| compound | space group | system | functional | remark | result |
|---|---|---|---|---|---|
| Re3Co3Pt2 | Amm2 | - | GGA-PBEsol | - | spin polarisation near the Fermi level -11.71 %; largest spin moment on one atom 1.363 μB |
| Ge1 Pd2 Pt4 Si2 | Immm | - | PET-OMat-S (machine-learned potential) | without LO-TO splitting | highest zone-center phonon frequency 390 cm⁻¹ |
| cubic CsPbF₃ | - | biaxially strained by -1.5% in the (001) plane | HSE06@PBE | - | calculated smallest direct gap 3.772 eV |
| Ba2 O6 Sn1 Ti1 | P4/mmm | [110] axis strained uniaxially by +3% | GGA-PBE | doubtful | hole mass (harmonic mean over directions) 1.184 m_e |
| O3 Sr1 Ti1 | P4mm | +1.6% biaxial strain in (001), no Poisson relaxation | HSE06 hybrid DFT | doubtful: it includes the strain energy of another functional's geometry | energy relative to the unstrained cell 4.987 meV/atom |
| Cd1 O6 Zn5 | Pmm2 | - | GGA-PBE | - | lattice constant a 3.320 Å; lattice constant b 10.05 Å; lattice constant c 4.698 Å; density 5.669 g/cm³; mean distance to the nearest neighbour 2.020 Å; shortest distance from Zn to its first shell of neighbours 1.994 Å |
| C1 Ge1 Si1 Sn1 | P3m1 | biaxially strained by +0.8% in the (0001) plane | GGA-PBE | - | lattice constant a 3.797 Å; lattice constant c 12.37 Å; density 4.976 g/cm³; mean distance to the nearest neighbour 2.203 Å; shortest distance from C to its first shell of neighbours 1.899 Å; longest distance from C to its first shell of neighbours 2.297 Å |
| CuAsBr2I2 | P2/m | at 1.5 GPa | LDA+U | doubtful: the gap is so narrow that the bands may be inverted | mean electron effective mass 0.37 electron masses |